Simulation summary

We ran rev-vdW-DF2 on Ru(acac)3 adsorbed on Mo(110), with half a layer of O in threefold hollows (2×1) (coverage 0.55 per nm², intact) (remark: partly dissociated, with a bond stretched by over 18%) and found that its shortest bond from adsorbate Ru to surface O is 2.08 Å. We ran harmonic transition-state theory on rev-vdW-DF2 on the reaction CH4* → CH3* + H* on Si-terminated tetragonal MoSi2(112) (remark: this method missed its lab check on barriers) and found that its log10(kf/s⁻¹) at 200 °C is -3.6, its log10(kf/s⁻¹) at 300 °C is -1.2, its log10(kf/s⁻¹) at 400 °C is 0.4, its common logarithm of the rate constant of the back reaction in s⁻¹ per site, at 300 °C and unit coverages is -5.7 and its common logarithm of the reaction probability per molecule striking the surface from the gas at 300 °C is -12.6. When gaseous MoCl(NCMe)⁻ (quintet, anion of: (acetonitrile)chloromolybdenum) is calculated with B2GP-PLYP-D3(BJ)//ωB97X-D3(BJ), the electronic energy difference E(septet) − E(quintet) is 0.41 eV. When the reaction Ru(CH2CHCH2)(cod)* → Ru(CH2CHCH2)* + cod* on Ru(0001) (cod: 1,5-cyclooctadiene) is calculated with RPBE//rev-vdW-DF2 (remark: this method puts whole depositions too far uphill), the energy of reaction with all species adsorbed separately is -0.31 eV. We ran rev-vdW-DF2 on scission of surface-bound CHC(C)NCHC into surface-bound CCHNCC and CH on Ni(111) (remark: this method missed its lab check) and found that its intrinsic activation energy of the surface step, from the adsorbed reactant is 0.68 eV. We ran a collision-limit estimate on CCSD(T)//PBE0-D3(BJ) on the gas-phase reaction MgCpPh → MgCp + Ph (remark: not checked against measurements) and found that its upper limit of log10 k∞ (k∞ in s⁻¹) at 200 °C is -16.7, its upper limit of log10 k∞ (k∞ in s⁻¹) at 300 °C is -10.7 and its upper limit of log10 k∞ (k∞ in s⁻¹) at 400 °C is -6.5. When the Σ5 (210)[001] symmetric tilt grain boundary in fcc Cu (pulled along its normal at 0 K with the lateral lattice held, 30-site bicrystal 3.6 Å across at its narrowest with boundaries 12 Å apart, 450 eV cutoff, strain counted from the clean bicrystal's length, tension positive) is calculated with PBEsol (remark: not fully relaxed), the σn at ε = 21.75% is 14.6 GPa, the σn at ε = 22.5% is 15.1 GPa and the σn at ε = 24% is 14.5 GPa. We ran HSE06 on a Fe_i center in ZB GaAs and found that its r_min(Fe–As), charge state q = +2 is 2.48 Å and its r_min(Fe–Ga), charge state q = +1 is 2.55 Å. We ran PBEsol on HSE06 geometries on an Al_N center in wurtzite AlN (P63mc, #186) (charge +1, spin 3/2, about C3v symmetry, nucleus: Al with 4 Al at 2.37 to 2.39 Å, part of the defect and with the most spin) and found that its e²qQ/h of ²⁷Al is -3.01 MHz and its net unpaired spin inside the atomic Voronoi polyhedron is 1.112 electrons. When dissociative electron attachment to gas-phase MoO2 yielding O⁻ and MoO is calculated with CCSD(T)//ωB97X-D3(BJ) (remark: not checked against measurements; some of this molecule's thresholds have a large triples correction), the thermochemical threshold Eth(0 K) is 5.08 eV. When the reaction SiH2* → SiH* + H* (decomposition of an adsorbed fragment; the group's H moves to a surface Si atom that is two bonds from its site) bridging the two atoms of one dimer (Si and Ge) on otherwise clean Si(001)-2×1 (2.36 nm² cell) is calculated with transition-state theory on RPBE//r²SCAN+rVV10 (remark: r2SCAN+rVV10 missed its lab check on barriers; the path was followed in a higher electronic state), the log10 of the rate constant in s⁻¹ at 400 °C is 6.4, the log10 of the rate constant in s⁻¹ at 600 °C is 8.0, the log10 of the rate constant in s⁻¹ at 800 °C is 9.0 and the log10 of the rate constant in s⁻¹ at 1000 °C is 9.6. We ran r²SCAN+rVV10 on a hydroxylated MgO (111) facet (initially 13.1 bridging OH/nm²) at a surface uptake of 4.4 HF/nm² (0.92 nm² cell) (remark: a rebuilt layer, which a real surface needn't reach) and found that its Bader charge state (average net charge) of newly added H attached to 1 O is 0.63 e and its mean H-O bond distance for added H coordinated to 1 O is 0.975 Å.